First-principles data

Formula & Space group & Method & Excess of the least direct gap over the band gap by DD-r2SCANH [eV] \\
\hline
CaN$_4$Ta$_2$ & No. 40 & DD-r2SCANH with spin-orbit coupling & 0.18 \\